Calculated properties

LiNiPO₄ [Pnma] was studied in r²SCAN+U, where its Ni NQCC (absolute value) equals 4.16 MHz, its highest zero-field quadrupole resonance frequency of the Ni nuclei equals 2.09 MHz, its principal component of the electric field gradient at the phosphorus site equals -1.54 ×10²¹ V/m² and its EFG asymmetry parameter η at the P site equals 0.57.
Within r2SCAN meta-GGA, CrMnGaC [P6₃mc] is found to have a Mn NQCC (absolute value) of 8.65 MHz, a highest zero-field quadrupole resonance frequency of the Mn nuclei of 2.60 MHz, a principal component of the electric field gradient at the gallium site of -12.2 ×10²¹ V/m², an EFG asymmetry parameter η at the Ga site of 0.00, a Ga NQCC (absolute value) of 50.4 MHz and a highest zero-field quadrupole resonance frequency of the Ga nuclei of 25.2 MHz.
SrHf(PO₄)₂ [C2/c] was studied in r2SCAN meta-GGA, where its Hf NQCC (absolute value) equals 1631 MHz, its highest zero-field quadrupole resonance frequency of the Hf nuclei equals 344 MHz, its principal component of the electric field gradient at the phosphorus site equals -3.03 ×10²¹ V/m² and its EFG asymmetry parameter η at the P site equals 0.17.
Within r2SCAN meta-GGA, Mg₄CuGa₅ [I4] is found to have a Cu NQCC (absolute value) of 19.0 MHz and a highest zero-field quadrupole resonance frequency of the Cu nuclei of 9.52 MHz.
SrCuAu₄Zn₂ [R-3m] was studied in r2SCAN meta-GGA, where its Cu NQCC (absolute value) equals 1.89 MHz, its highest zero-field quadrupole resonance frequency of the Cu nuclei equals 0.943 MHz, its principal component of the electric field gradient at the zinc site equals 3.65 ×10²¹ V/m², its EFG asymmetry parameter η at the Zn site equals 0.00, its Zn NQCC (absolute value) equals 10.8 MHz and its highest zero-field quadrupole resonance frequency of the Zn nuclei equals 3.23 MHz.
Ba₂La₂Cu₂Fe₂O₁₁ [P4mm] was studied in r²SCAN+U, where its La NQCC (absolute value) equals 12.7 MHz and its highest zero-field quadrupole resonance frequency of the La nuclei equals 2.73 MHz.
Within r²SCAN+U, CrV2O7 [Pa-3] is found to have a V NQCC (absolute value) of 2.76 MHz and a highest zero-field quadrupole resonance frequency of the V nuclei of 0.592 MHz.
Na₂CaV₄O₁₂ [P4/nbm] was studied in r2SCAN meta-GGA, where its Ca NQCC (absolute value) equals 1.36 MHz, its highest zero-field quadrupole resonance frequency of the Ca nuclei equals 0.292 MHz, its principal component of the electric field gradient at the vanadium site equals -5.13 ×10²¹ V/m², its EFG asymmetry parameter η at the V site equals 0.38, its V NQCC (absolute value) equals 6.45 MHz and its highest zero-field quadrupole resonance frequency of the V nuclei equals 1.36 MHz.